bismuth telluride BiTe₂ (C2/m)
functional: r²SCAN+rVV10
volume: 35 Å³/atom